Formula, Theory, V/N [Å3/atom]
B2 DyAl, DFT-PBEsol, 22.5